Simulation summary

crystal; space group; system; theory; remark; E_vac − E_F [eV]
Ta3Al2; P4/mbm; (100) surface, 10.4 Å film; DFT (PBEsol); -; 4.4
Ni2Sn3; -; (0001) film, about 11 Å thick; DFT-LDA; -; 4.3
HfOsAs (101̄0) surface; P6̄2m, No. 189; t_film = 5.6 Å; r2SCAN meta-GGA; -; 4.1
TiV₂Ir (110) surface; Ama2, No. 40; t_film = 7.8 Å; vdW-DF-C09; -; 3.6
MgSc₂N (101̄0) surface; P6₃/mmc, No. 194; t_film = 13.9 Å; DFT (PBEsol); -; 3.2
Mn2ZrGe2; I4/mmm; (100) surface, 3.8 Å film; DFT-LDA; -; 4.4
Rh₃Pd (100) surface; I4/mmm, No. 139; t_film = 7.6 Å; r²SCAN+rVV10; -; 5.2
Sr₄RhAg; -; thin (010)-oriented layer, slab thickness of about 14 Å, indexed in the ordered cell, Sr atoms nearest the surface replaced with Ba; vdW-DF-C09; -; 1.0
ZrNiBi; Cmcm, No. 63; atomically thin sheet, 2 monolayers; BEEF-vdW; -; 4.3
Zr2TiZn3; -; (101) film, about 12 Å thick ({310} on the underlying cubic axes); HSEsol; -; 4.0
Au₂Sn (101) surface; I4/mmm, No. 139; t_film = 6.8 Å; HSE06 hybrid DFT; -; 4.4
FeCo₃Pd₂ (112̄0) surface; P3m1, No. 156; t_film = 5.2 Å; DFT (PBEsol); -; 4.5
RhCu₄Al₅; -; thin (110)-oriented layer, roughly 9 Å in thickness, a {310} face of the cubic parent, outermost copper substituted with silver; WC; -; 4.2
ordered Ta₂Ge₀.₅Si₀.₅; -; thin (101)-oriented layer, thickness of about 8 Å, with substitution of the outermost Ge by Ti; r2SCAN meta-GGA; -; 4.0
Hf₃Ti₂In (010) surface; Cmmm, No. 65; t_film = 19.8 Å; HSE06 hybrid DFT; -; 3.9
MoPt₆Ni₅; -; thin (001)-oriented layer, ~11 Å thick ({110} of the parent tetragonal lattice), outermost Ni replaced by Co; r2SCAN meta-GGA; -; 4.9
MoNi₅ (101̄0) surface; P6̄2m, No. 189; t_film = 11.3 Å; DFT-LDA; -; 5.0
Pt5B2; C2/c; (110) surface, 9.0 Å film; r2SCAN meta-GGA; -; 5.1
Sc3NiC4; Immm; (100) surface, 8.5 Å film; MS-B86bl; -; 3.7
Ga₂Al₃O₈ (100) surface; C2/m, No. 12; t_film = 9.0 Å; r2SCAN meta-GGA; -; 7.1
MgAu4Zn2Al; R-3m; (10-10) surface, 3.9 Å film; r2SCAN meta-GGA; -; 4.2
AuAg₈ (110) surface; I4/mmm, No. 139; t_film = 6.1 Å; r2SCAN meta-GGA; -; 4.2
Sr₄ZnIn (110) surface; P4/mmm, No. 123; t_film = 8.4 Å; r2SCAN meta-GGA; -; 2.8
Ag2ZnF5; Cmcm; (001) surface, 5.3 Å film; MS-B86bl; -; 6.2
Hf₄BiAsP₂ (112̄0) surface; P6̄m2, No. 187; t_film = 9.3 Å; r2SCAN meta-GGA; -; 4.0
RhPt₄; -; thin (110)-oriented layer, roughly 9 Å in thickness, a {210} face of the cubic parent, outermost platinum substituted with nickel; DFT (PBEsol); -; 5.1
SrCaAuAg; -; (110) film, about 8 Å thick, with Cu for the outermost Ag; DFT (PBEsol); -; 2.7
Sc₃AgIn₂ (110) surface; P4/mmm, No. 123; t_film = 4.7 Å; DFT-LDA; -; 3.5
Y₆In₂C (111) surface; Fm3̄m, No. 225; t_film = 11.2 Å; optB88-vdW; -; 3.8
TiMn2Ga3; Cmmm; (100) surface, 7.6 Å film; r2SCAN meta-GGA; doubtful; 4.3
NiCu; P63/mmc; (10-10) surface, 4.3 Å film; DFT (PBEsol); -; 5.1
Ca2LaAu2; -; (101) film, about 8 Å thick (on the ordered crystal's own axes), with Sr for the outermost Ca; r2SCAN meta-GGA; -; 2.7